- 3C-silicon carbide in F-43m, P interstitial defect, q = +5, no scattering by free electrons or holes: HSE06 (partly with r²SCAN force constants) + T-matrix and Boltzmann transport (remark: the same calculation in r2SCAN missed its lab check on dopants that give free carriers; the defect's scattering is probably a little low; may not be converged in the phonon mesh) κ_L at room temperature with 1 × 10¹⁷ defects/cm³ 540 W/mK, lattice thermal conductivity at room temperature for a defect concentration of 1 × 10¹⁸ cm⁻³ 528 W/mK, 300 K lattice thermal conductivity at a defect density of 1E19 cm-3 452 W/mK, lattice heat conductivity for 1 × 10²⁰ defects per cubic centimetre at room temperature 269 W/mK